Computed values

crystal; case; theory; remark; lowest-energy charge state throughout the monolayer MoS2 gap [e]
near-interface hydrogen interstitial in a-Al2O3/ML-MoS2; on the a-Al2O3 side, 5.7 Å from interface 2, bonds: 1 O at charge +1, 2 Al at charge -1; r2SCAN+rVV10; "one site in one model; shallow levels aren't counted; its depth differs with its charge"; 1